DFT results

| formula | symmetry | method | colour CIELAB (L*) | colour CIELAB (a*) | colour CIELAB (b*) | colour CIELAB (C*) |
|---|---|---|---|---|---|---|
| Pd7AuGa2 | I4/mmm, #139 | r²SCAN | 79 | 0.00 | 4 | 4 |